compound; symmetry; theory; valence spin splitting [meV]; valence spin splitting coefficient α [eV Å]; conduction spin splitting [meV]; conduction spin splitting coefficient α [eV Å]
CaAg2PdF6; C2/m; r²SCAN with spin–orbit coupling; 0.00; 0.00; 0.00; 0.00